Formula & Symmetry & Method & Formation energy [eV per atom] \\
\hline
AuLi5O4 & No. 82 & r2SCAN meta-GGA & -1.61 \\